{"formula": "a Si dangling bond (backed by three O) near the interface of SiO2 on the polar faces of 4H-SiC", "case": "4.6 Å into the amorphous SiO2 from interface 1, the Si face, (0001), of 4H-SiC against SiO2, total charge 0, reaction: Si-H + H′2 → Si-H′ + HH′", "xc": "r²SCAN+rVV10 + transition-state theory with a kT/h prefactor", "remark": "one path at one site in one model; the same calculation in HSE06 missed its lab check", "log10(k_f/s⁻¹) with zero-point energy correction at 125 °C": -23.3, "log10(k_f/s⁻¹) with zero-point energy correction at 400 °C": -8.3, "zero-point-corrected log10 of the reverse reaction rate in s⁻¹ at 125 °C": -22.9, "zero-point-corrected log10 of the reverse reaction rate in s⁻¹ at 400 °C": -8.1}